Calculated properties

[r²SCAN+rVV10] amorphous Si36F8O68 representing fluorosilicate glass (SiOF) with 7 at.% F, reaction Si-O + H2O → Si-OH + H-O of one molecule with one Si-O bond, a single typical 1.63 Å bond between the attacked Si (bound to 4 O) and the leaving O (bound to 2 Si, bond angle 130°) (remark: this method missed its lab check on reaction energies; the glass is a bond-switching model): ΔrG at 25 °C and gas partial pressures of 1 bar each = 0.81 eV, ΔrG at 400 °C and gas partial pressures of 1 bar each = 1.43 eV, ΔrG at 900 °C and gas partial pressures of 1 bar each = 2.21 eV
[r²SCAN+rVV10] hydrogenated amorphous silicon-carbon alloy (a-SiC:H) with 42 at.% H (model composition Si40C44H60), reaction Si-Si + H2O → Si-OH + H-Si of one molecule with one Si-Si bond, for a typical Si–Si bond of 2.41 Å, with 3 C and 1 Si neighbors on the attacked atom and 3 C and 1 Si on the leaving atom, whose other bonds make angles of 100°, 104° and 118° with this bond (remark: this method missed its lab check on reaction energies; the glass is a bond-switching model): ΔrG at 25 °C and gas partial pressures of 1 bar each = 0.24 eV, ΔrG at 400 °C and gas partial pressures of 1 bar each = 0.89 eV, ΔrG at 900 °C and gas partial pressures of 1 bar each = 1.71 eV